Simulation summary

Crystal  Space group  Functional  Result
Cs2PbS2  P2_1/c  r2SCAN+rVV10  nearest neighbours (Pb–S) 2.63 Å; nearest neighbours (Cs–S) 3.44 Å
Ag4Zn  R-3m  r2SCAN  nearest neighbours (Ag–Zn) 2.75 Å; nearest neighbours (Ag–Ag) 2.89 Å
Ta4Nb2W3  P-3m1  r2SCAN  nearest neighbours (Nb–W) 2.72 Å; nearest neighbours (Ta–W) 2.78 Å
Sr2CuTaO6  C2/m  r2SCAN  nearest neighbours (Cu–O) 1.84 Å; nearest neighbours (Ta–O) 1.95 Å; nearest neighbours (Sr–O) 2.45 Å